Calculations on a free-standing (10-10) slab, 0.8 nm thick, of trigonal Al<sub>3</sub>Pt<sub>2</sub> (P-3m1) (7-atomic-layer slab with two Al-terminated surfaces) with DFT (r2SCAN) yield a g(E<sub>F</sub>), electronic density of states per atom at the Fermi level of 0.117 states/(eV atom).
Calculations on a free-standing (010) slab, 4.71 nm thick, of orthorhombic zirconium disilicide (ZrSi<sub>2</sub>) (Cmcm) (slab of 31 atomic layers cleaved to leave Si 2.14 Å above the underlying Zr plane on each face) with RPBE on rescaled r2SCAN geometries yield a g(E<sub>F</sub>), electronic density of states per atom at the Fermi level of 0.311 states/(eV atom).
Calculations on Ni<sub>3</sub>Al in the amorphous state (melt-quenched, spin-polarised run started ferromagnetic) with r2SCAN on PBEsol geometries (remark: this functional tends to overestimate metals' moments; a learned potential made the glass) yield a total DOS per atom at the Fermi energy of 0.85 states/(eV atom) and an energy above the Pm-3m crystal of 0.198 eV/atom.
Calculations on a free-standing 0.77 nm thick (0001) film of Al3Ir (P63/mmc) (6 atomic layers, both faces Al-terminated and cut 1.32 Å above the next Al/Ir layer) with RPBE on rescaled r2SCAN geometries yield a g(E<sub>F</sub>), electronic density of states per atom at the Fermi level of 0.344 states/(eV atom).